Simulation summary

* RhVO4 in Cmcm, (011) surface: r2SCAN+U surface formation energy 1.27 J/m2
* GaSiTa (101) in Cmcm: r2SCAN surface formation energy 1.70 J/m2
* AsCo2Sn (010) in P21/c: r2SCAN+rVV10 surface formation energy 1.55 J/m2
* Li3NaO6Rh2 (021) in C2/m: r2SCAN surface formation energy 1.09 J/m2
* scheelite-type strontium tungstate (114): r2SCAN+rVV10 surface formation energy 0.82 J/m2
* titanium dioxide (TiO2) in Pm-3m, (211) surface: r2SCAN surface formation energy 1.14 J/m2; vs observed: TiO2 (rutile, P42/mnm): mean surface energy 2.2 J/m² (surface enthalpy)
* Au3BaLa (010) in Cmcm: r2SCAN surface formation energy 0.72 J/m2
* AgErMg (11-21) in P-62m: r2SCAN surface formation energy 1.06 J/m2